Crystal  Method  log₁₀ of the forward rate constant k_f (s⁻¹) at 200 °C  log₁₀ of the forward rate constant k_f (s⁻¹) at 300 °C  log₁₀ of the forward rate constant k_f (s⁻¹) at 400 °C  log10 of the reverse rate constant in s⁻¹ at 300 °C, per site at unit coverages
the reaction CH3C* → CH2C* + H* on Rh(100)  harmonic transition-state theory on RPBE//rev-vdW-DF2  4.9  6.2  7.1  8.3